First-principles data

Q: What does WC give for a (110)-oriented surface of monoclinic iron difluoride (C2/m) (9.2 Å slab) (remark: not the ground state)?
A: The largest local spin magnetic moment μ$_{spin}$ is 3.781 μB.

Task: estimate the r²SCAN+SOC result for the (010) surface of LaPd2Sn2 (C2/m) (10.2 Å film).
Answer: near-Fermi-level density of states (DOS, window half-width ≈ 0.2 eV) 0.558 states/eV per atom